interstitial Cl atom in a symmetric Mo(110)/amorphous Al2O3/Mo(110) structure, 2.6 Å from the electrode's outer plane at interface 1, 8.9×10¹³ per cm²
functional: hybrid DFT (HSE06)
remark: one site in one model; only its sign was checked against measurements
shift of the electron barrier (positive if the effective work function rises): 0.21 eV

the reactant complex of the gas-phase ligand exchange ScCp2Cl + AlH3 → ScHCp2 + AlH2Cl, singlet
functional: PW6B95-D3(BJ)//ωB97X-D3(BJ)
remark: not checked against measurements
enthalpy at 298 K relative to the separated reactants: -84.2 kJ/mol

clean Rh(111), C atom (in CH3Zn; bonded to 3 H and Zn) of reacted ZnMe2 (split into CH3Zn (on Rh) and CH3 (on Rh)), coverage 1.01 per nm²
functional: r²SCAN on r²SCAN+rVV10 geometries
remark: other products may be lower
Bader charge of C (ground state): -0.40 e

zinc blende gallium(III) arsenide, gallium vacancy (V_Ga), net spin 3 μB at charge 0 and 2 μB at charge -1
functional: hybrid DFT (HSE06)
remark: the spin is unsure
transition level above valence band (0/-1): 0.20 eV
transition level below conduction band (0/-1): 1.15 eV

4H-carborundum (P63mc), hydrogen-nitrogen pair (H_i–N_i), 4H polytype, charge +1, Cs symmetry, local vibrational mode: the 3rd highest of 5, mainly a stretch of C-N
functional: DFT (r2SCAN)
harmonic wavenumber: 1386 cm-1
harmonic wavenumber (¹⁵N in place of ¹⁴N at the defect's N): 1364 cm-1
harmonic wavenumber (¹³C in place of ¹²C at a C 1.09 Å from the defect's H): 1358 cm-1

amorphous Al2O3 with 7.2 OH per nm², Si2H6 adsorbed, 1.11 nm² cell, gas at 10 Pa
functional: transition-state theory on optB88-vdW//r²SCAN+rVV10
remark: not checked against measurements; includes a surface proton's move; one patch of a glass that a learned potential made; the slab has a lower form
log10 of the equilibrium fractional coverage by the intact molecule, ignoring reactions (250 °C): -5.8

dissociation of H from adsorbed SiH2OC(CH3)(CHC(CH3)(O)), leaving SiHOC(CH3)(CHC(CH3)(O))* with H* also adsorbed, at Cu(111)
functional: harmonic transition-state theory on r²SCAN+rVV10//rev-vdW-DF2
remark: the same calculation in rev-vdW-DF2 missed its lab check on barriers
log10 of the forward rate constant in s⁻¹ (200 °C): 10.8
log10 of the forward rate constant in s⁻¹ (300 °C): 11.2
log10 of the forward rate constant in s⁻¹ (400 °C): 11.5
log10 of the backward rate constant in s⁻¹ (300 °C, per site at unit coverages): 11.3

amorphous phase of In-Ga-Zn-O with 1:2:1 cation stoichiometry, Ga atom (bonded to 5 O; 3.61 Å from the defect) at an O vacancy holding one H (charge +1; as H on metal; the missing O was bonded to 1 Ga and 3 Zn; nearest metals Zn at 1.7 Å, Zn at 1.9 Å, Zn at 2.1 Å, Ga at 2.7 Å and In at 3.5 Å)
functional: LAK on r²SCAN geometries
remark: such values missed their lab check; a learned potential made the glass
quadrupole coupling C_Q of ⁷¹Ga: 10.1 MHz

Ru_Si in NiSi(111) (Ni/Si-terminated, site depth 4.9 Å), axes b < a < c
functional: BEEF-vdW on rescaled rev-vdW-DF2 geometries
remark: the same calculation in rev-vdW-DF2 missed its lab check on pure metals
substitution energy (Ru taken from solid Ru, Si returned to solid Si): 2.16 eV

the gas-phase reaction IrCp(CO)(PEt3) → IrCp(PEt3) + CO
functional: ωB97M(2)//PBE0-D3(BJ)
remark: not checked against measurements; a species has a lower, rearranged form
bond dissociation enthalpy at 298 K: 318.3 kJ/mol

O2 adsorbed on Si-terminated C54-TiSi2(111)
functional: rev-vdW-DF2
remark: this method missed its lab check; some starts fell apart, so it may be short-lived
adsorption energy (negative if bound): -2.47 eV
formation energy (against H2O(g) and H2(g)): 2.38 eV

ZrO2(-111) (monoclinic, clean surface), ordered monolayer of the carboxylic acid C3H6O2 (R-COOH → RCOO* + H*, R = ethyl, H* on a surface anion), 4.51 molecules per nm², 2 per cell
functional: r²SCAN+rVV10 on rev-vdW-DF2 geometries
remark: not checked against measurements
reaction energy per molecule (from the uncoated surface and the gas, negative if favourable): -2.20 eV

amorphous SiO2 with 4.1 OH per nm², Zr atom (bonded to 4 Cl, and to 2 O of the surface) of intact adsorbed ZrCl4, coverage 0.69 per nm²
functional: PBEsol ΔSCF on r²SCAN+rVV10 geometries
remark: its lab check passed, but had no case like this; one small patch, and a learned potential made the glass; the surface is metastable, as it has a lower form; its calibration, in a metal, may not carry over; less sure for a transition metal in a compound
core-level Zr 3d5/2 binding energy (from the vacuum level of the adsorbate-free surface, calibrated to one measured line): 187.71 eV

AlH2(a) → AlH(a) + H(a) on CoAl(110)-Al/Co
functional: optB88-vdW//rev-vdW-DF2
remark: the same calculation in rev-vdW-DF2 missed its lab check
activation barrier from the adsorbed reactant: 0.04 eV

reaction Al(CH3)(Cp)* → Al(Cp)* + CH3* on Al-terminated RuAl(100)
functional: harmonic transition-state theory on rev-vdW-DF2
remark: this method missed its lab check on barriers; the saddle has no imaginary mode on a rigid slab
log10 of the forward rate constant in s⁻¹ (200 °C): 6.7
log10 of the forward rate constant in s⁻¹ (300 °C): 7.9
log10 of the forward rate constant in s⁻¹ (400 °C): 8.7
log10 of the backward rate constant in s⁻¹ (300 °C, per site at unit coverages): 10.3

gas-phase reaction ZrH(OMe)3 → Zr(OMe)3 + H
functional: a collision-limit estimate on ωB97M-V//PBE0-D3(BJ)
remark: not checked against measurements
log10 of an upper bound on the high-pressure rate constant in s⁻¹ (200 °C): -17.5
log10 of an upper bound on the high-pressure rate constant in s⁻¹ (300 °C): -11.4
log10 of an upper bound on the high-pressure rate constant in s⁻¹ (400 °C): -7.1